Calculated properties

Q: What does DFT (r2SCAN) give for fcc Fe (Fm-3m) (remark: not the ground state; doubtful)?
A: The elastic constant C11 is 91.62 GPa, the elastic constant C12 is 185.8 GPa and the elastic constant C44 is 71.09 GPa.
When it is measured, the C11 is 154 GPa (γ (fcc), single crystal, 1428 K, adiabatic, approximate), the C12 is 122 GPa (fcc, 1428 K) and the C44 is 77 GPa (γ (fcc), single crystal, 1428 K, adiabatic, approximate).

Task: estimate the PET-OMat-S (machine-learned potential) result for trigonal Au₃Sb₄Sn₂ (P3̄m1).
Answer: elastic constant C11 80.27 GPa, elastic constant C12 73.21 GPa, elastic constant C13 69.15 GPa, elastic constant C33 87.45 GPa and elastic constant C44 6.82 GPa

Q: What does vdW-DF2 give for cubic Cu₂Ni (Fm3̄m)?
A: The elastic constant C11 is 61.48 GPa, the elastic constant C12 is 51.69 GPa and the elastic constant C44 is -20.85 GPa.

Task: estimate the PET-OMat-S+D3(BJ) (machine-learned potential) result for tetragonal TiO₂ (P4₂/nmc) (remark: doubtful: the cell is unstable against strain in DFT).
Answer: elastic constant C11 282.8 GPa, elastic constant C12 309.4 GPa, elastic constant C13 68.10 GPa, elastic constant C33 175.6 GPa and elastic constant C44 -132.6 GPa

Q: What does MACE-MPA-0 (machine-learned potential) give for trigonal Pt₇GeSi (P3m1)?
A: The elastic constant C11 is 199.6 GPa, the elastic constant C12 is 226.7 GPa, the elastic constant C13 is 141.9 GPa, the elastic constant C33 is 145.6 GPa and the elastic constant C44 is 34.04 GPa.

Q: What does SevenNet-l3i5 (machine-learned potential) give for rhombohedral AlInO₂ (R3̄m)?
A: The elastic constant C11 is 225.1 GPa, the elastic constant C12 is 76.28 GPa, the elastic constant C13 is 52.17 GPa, the elastic constant C33 is 303.6 GPa and the elastic constant C44 is -15.63 GPa.

Q: What does DFT (PBE) give for hexagonal ZnCuO₂ (P6̄m2) (remark: doubtful: the cell is unstable against strain in DFT)?
A: The elastic constant C11 is 145.5 GPa, the elastic constant C12 is 156.4 GPa, the elastic constant C13 is 124.1 GPa, the elastic constant C33 is 173.1 GPa, the elastic constant C44 is 48.48 GPa and the shear modulus (Hill average) is 19.64 GPa.

Task: estimate the PET-OMAD-S (machine-learned potential) result for HfGa8 (I4/mmm).
Answer: elastic constant C11 52.96 GPa, elastic constant C12 112.4 GPa, elastic constant C13 64.09 GPa, elastic constant C33 102.9 GPa and elastic constant C44 -13.91 GPa

Q: What does PBE+D3(BJ) give for tetragonal SnZnO₂ (P4mm) (remark: doubtful: the cell is unstable against strain in DFT)?
A: The elastic constant C11 is 90.55 GPa, the elastic constant C12 is 83.88 GPa, the elastic constant C13 is 9.70 GPa, the elastic constant C33 is 20.60 GPa and the elastic constant C44 is -5.15 GPa.

Q: What does MACE-MPA-0 (machine-learned potential) give for tetragonal InAuMn₂ (P4/mmm)?
A: The elastic constant C11 is 84.62 GPa, the elastic constant C12 is 97.94 GPa, the elastic constant C13 is 78.54 GPa, the elastic constant C33 is 103.4 GPa, the elastic constant C44 is 55.84 GPa and the highest zone-centre vibration of the computed cell is 166.2 cm⁻¹.

Task: estimate the PET-OMat-S (machine-learned potential) result for rhombohedral MoNb₃O₆ (R3).
Answer: elastic constant C11 218.1 GPa, elastic constant C12 210.4 GPa, elastic constant C13 203.9 GPa, elastic constant C33 297.9 GPa and elastic constant C44 130.0 GPa

Task: estimate the SevenNet-0 (machine-learned potential) result for rhombohedral LuYO₃ (R3̄c).
Answer: elastic constant C11 -2971 GPa, elastic constant C12 3394 GPa, elastic constant C13 67.14 GPa, elastic constant C33 157.3 GPa and elastic constant C44 41.60 GPa

Q: What does EAM (force field) give for cubic Pd₂PtFe (Fm3̄m)?
A: The elastic constant C11 is 174.2 GPa, the elastic constant C12 is 193.7 GPa and the elastic constant C44 is 72.23 GPa.

Task: estimate the PET-MAD-S 1.6 (machine-learned potential) result for trigonal GaIn₂NAs₂ (P3m1) (remark: doubtful: the cell is unstable against strain in DFT).
Answer: elastic constant C11 46.80 GPa, elastic constant C12 107.1 GPa, elastic constant C13 44.10 GPa, elastic constant C33 157.7 GPa and elastic constant C44 25.86 GPa

Task: estimate the PET-OMAD-S (machine-learned potential) result for tetragonal In₂NSb (P4̄m2).
Answer: elastic constant C11 70.05 GPa, elastic constant C12 80.06 GPa, elastic constant C13 59.99 GPa, elastic constant C33 91.39 GPa and elastic constant C44 22.53 GPa

Task: estimate the SevenNet-0 (machine-learned potential) result for tetragonal Ni₃Pd₃FeMn (P4̄m2).
Answer: elastic constant C11 -210.8 GPa, elastic constant C12 510.4 GPa, elastic constant C13 103.0 GPa, elastic constant C33 139.7 GPa and elastic constant C44 54.77 GPa